| Formula | Space group | Case | Method | Remark | Result |
|---|---|---|---|---|---|
| Zr3Sn2Se8 | C2/m | vanadium atom occupying a Zr lattice site, 4h position, fractional coordinates 0, 0.26, 0.5 | r2SCAN+rVV10 with HSE06 band edges | further charges may be stable | number of unpaired electrons in the 0 charge state 1; number of unpaired electrons in the -1 charge state 2; number of unpaired electrons in the -2 charge state 3 |
| RbLiMoO4 | Cc | O vacancy, site 4a at 0.12 0.06 0.78 | r2SCAN with HSE06 band edges | - | number of unpaired electrons in the +2 charge state 0.00; number of unpaired electrons in the 0 charge state 0.00; number of unpaired electrons in the -1 charge state 1 |
| Na2LuMoO4(PO4) | Ibca | Na on the Lu site (NaLu) | r2SCAN with HSE06 band edges | further charges may be stable | number of unpaired electrons in the -1 charge state 1; number of unpaired electrons in the -2 charge state 0.00 |
| Hg2(AsO4)F | C2/c | F self-interstitial (F_i) | r2SCAN with HSE06 band edges | further charges may be stable | number of unpaired electrons in the 0 charge state 1; number of unpaired electrons in the -1 charge state 0.00 |
| SrMg2As2 | P-3m1 | O atom occupying an As lattice site (OAs) | r2SCAN+rVV10 with HSE06 band edges | - | number of unpaired electrons in the +1 charge state 0.00; number of unpaired electrons in the 0 charge state 1 |
| β-RbNdMo2O8 | - | vacant Rb site (VRb) | r2SCAN with HSE06 band edges | further charges may be stable | number of unpaired electrons in the 0 charge state 1; number of unpaired electrons in the -1 charge state 0.00 |
| diamond-cubic germanium | - | substitutional Br (BrGe) | r2SCAN with HSE06 band edges | further charges may be stable | number of unpaired electrons in the +2 charge state 1; number of unpaired electrons in the +1 charge state 0.00; number of unpaired electrons in the 0 charge state 1; number of unpaired electrons in the -1 charge state 0.00 |
| beta-silicon carbide | - | Li atom occupying a Si lattice site (LiSi) | r2SCAN with HSE06 band edges | further charges may be stable | number of unpaired electrons in the 0 charge state 3; number of unpaired electrons in the -1 charge state 2; number of unpaired electrons in the -2 charge state 1 |
| Al4GeO8 | C2/m | Ge vacancy | r2SCAN with HSE06 band edges | further charges may be stable | number of unpaired electrons in the +2 charge state 0.00; number of unpaired electrons in the +1 charge state 1; number of unpaired electrons in the -1 charge state 3; number of unpaired electrons in the -2 charge state 2; number of unpaired electrons in the -3 charge state 1; number of unpaired electrons in the -4 charge state 0.00 |
| cesium tetrathioarsenate | Pnma | vacant As site (VAs) | r2SCAN+rVV10 with HSE06 band edges | - | number of unpaired electrons in the +2 charge state 1; number of unpaired electrons in the +1 charge state 0.00; number of unpaired electrons in the -1 charge state 0.00; number of unpaired electrons in the -3 charge state 0.00 |
| SrMgNiH4 | P2_13 | vacant H site (VH), Wyckoff position 4a (0.93, 0.93, 0.93) | r2SCAN with HSE06 band edges | further charges may be stable | number of unpaired electrons in the +1 charge state 0.00; number of unpaired electrons in the 0 charge state 1; number of unpaired electrons in the -1 charge state 0.00 |
| columbite-type magnesium metavanadate | - | vacant vanadium site (Va_V) | r2SCAN with HSE06 band edges | - | number of unpaired electrons in the +1 charge state 0.00; number of unpaired electrons in the 0 charge state 1; number of unpaired electrons in the -1 charge state 0.00; number of unpaired electrons in the -2 charge state 1; number of unpaired electrons in the -3 charge state 0.00; number of unpaired electrons in the -4 charge state 1 |
| calcium ferrite-type magnesium aluminate | - | Si atom occupying an Al lattice site (SiAl), 4c position, (x, y, z) = (0.09, 0.25, 0.9) | r2SCAN with HSE06 band edges | - | number of unpaired electrons in the +1 charge state 0.00; number of unpaired electrons in the 0 charge state 1; number of unpaired electrons in the -1 charge state 0.00 |
| Mg4CdS5 | I-4m2 | vacant S site (VS), Wyck. 4f, x/a = 0, y/b = 0.5, z/c = 0.05 | r2SCAN with HSE06 band edges | - | number of unpaired electrons in the +2 charge state 0.00; number of unpaired electrons in the 0 charge state 0.00; number of unpaired electrons in the -1 charge state 1 |
| lutetium molybdate | Pbcn | Zr atom occupying a Lu lattice site (ZrLu) | r2SCAN with HSE06 band edges | further charges may be stable | number of unpaired electrons in the +1 charge state 0.00; number of unpaired electrons in the 0 charge state 1 |
| La3AgSiS7 | P6_3 | La on the Ag site (LaAg) | r2SCAN with HSE06 band edges | further charges may be stable | number of unpaired electrons in the +2 charge state 0.00; number of unpaired electrons in the +1 charge state 1 |
| yttrium orthovanadate | Cmcm | Mg atom occupying an Y lattice site (Mg_Y) | r2SCAN with HSE06 band edges | - | number of unpaired electrons in the +1 charge state 0.00; number of unpaired electrons in the 0 charge state 1; number of unpaired electrons in the -1 charge state 0.00 |
| iron diarsenide | Pnnm | Si atom occupying an As lattice site (SiAs) | r2SCAN with HSE06 band edges | further charges may be stable | number of unpaired electrons in the +2 charge state 1; number of unpaired electrons in the -1 charge state 0.00 |
| Al7BN8 | Cm | Mg interstitial (Mg_i) | r2SCAN with HSE06 band edges | - | number of unpaired electrons in the +2 charge state 0.00; number of unpaired electrons in the +1 charge state 1 |
| C16H16O5S | P-1 | vacant H site (VH), lattice site 2i, frac. coords [0.14, 0.72, 0.47] | r2SCAN+rVV10 with HSE06 band edges | From another starting structure this defect rearranged the whole cell, so a lower form exists, its energies are upper limits, and its levels may be wrong | number of unpaired electrons in the +1 charge state 0.00; number of unpaired electrons in the 0 charge state 1; number of unpaired electrons in the -1 charge state 0.00 |
| MgZn3Se4 | P-43m | Li on Zn's site | r2SCAN with HSE06 band edges | further charges may be stable | number of unpaired electrons in the 0 charge state 1; number of unpaired electrons in the -1 charge state 0.00 |
| In3PO4 | P6_3 | Sn atom occupying an In lattice site (SnIn) | r2SCAN with HSE06 band edges | - | number of unpaired electrons in the +1 charge state 0.00; number of unpaired electrons in the 0 charge state 1; number of unpaired electrons in the -1 charge state 0.00 |
| Zn4(P2S6)3 | C2/m | Br atom occupying a S lattice site (BrS), 8j site at (0.08, 0.35, 0.34) | r2SCAN+rVV10 with HSE06 band edges | - | number of unpaired electrons in the +1 charge state 0.00; number of unpaired electrons in the 0 charge state 1; number of unpaired electrons in the -1 charge state 0.00 |
| TaRuAs | F-43m | N atom occupying an As lattice site (NAs) | r2SCAN with HSE06 band edges | further charges may be stable | number of unpaired electrons in the +2 charge state 2; number of unpaired electrons in the 0 charge state 0.00; number of unpaired electrons in the -1 charge state 1; number of unpaired electrons in the -2 charge state 0.00; number of unpaired electrons in the -3 charge state 1; number of unpaired electrons in the -4 charge state 0.00 |
| CaTi2O5 | Pbam | Al atom occupying a Ti lattice site (AlTi), Wyck. 4e, frac. coords [0, 0, 0.24] | r2SCAN with HSE06 band edges | further charges may be stable | number of unpaired electrons in the 0 charge state 1; number of unpaired electrons in the -1 charge state 0.00 |
| Sc2WO6 | P42/mnm | interstitial Sc | r2SCAN with HSE06 band edges | further charges may be stable | number of unpaired electrons in the +3 charge state 0.00; number of unpaired electrons in the +2 charge state 1; number of unpaired electrons in the +1 charge state 0.00 |
| SrMg2Sb2 | P-3m1 | interstitial Sb | r2SCAN+rVV10 with HSE06 band edges | further charges may be stable | number of unpaired electrons in the +3 charge state 0.00; number of unpaired electrons in the +2 charge state 1; number of unpaired electrons in the -1 charge state 0.00 |
| orpiment (arsenic trisulfide) | - | Cl atom occupying a S lattice site (ClS), Wyck. 4e, frac. coords [0.06, 0.71, 0.12] | r2SCAN+rVV10 with HSE06 band edges | - | number of unpaired electrons in the +1 charge state 0.00; number of unpaired electrons in the 0 charge state 1; number of unpaired electrons in the -1 charge state 0.00 |
| CdBe2Se3 | Fdd2 | vacant Cd site (VCd) | r2SCAN with HSE06 band edges | further charges may be stable | number of unpaired electrons in the +2 charge state 0.00; number of unpaired electrons in the 0 charge state 0.00; number of unpaired electrons in the -1 charge state 1; number of unpaired electrons in the -2 charge state 0.00 |
| KAgO | I4/mmm | Ag vacancy | r2SCAN with HSE06 band edges | - | number of unpaired electrons in the +1 charge state 0.00; number of unpaired electrons in the 0 charge state 1; number of unpaired electrons in the -1 charge state 0.00 |
| beta-tin selenide | - | Sn on the Se site (SnSe) | r2SCAN+rVV10 with HSE06 band edges | By its imaginary polar vibration the perfect crystal would distort at 0 K, and these numbers are for the undistorted form | number of unpaired electrons in the +2 charge state 0.00; number of unpaired electrons in the 0 charge state 0.00; number of unpaired electrons in the -1 charge state 1; number of unpaired electrons in the -2 charge state 0.00 |
| AuAsOS | P2_1 | S on the As site (SAs), Wyckoff position 2a (0.03, 0.75, 0.59) | r2SCAN with HSE06 band edges | - | number of unpaired electrons in the +1 charge state 0.00; number of unpaired electrons in the 0 charge state 1; number of unpaired electrons in the -1 charge state 0.00 |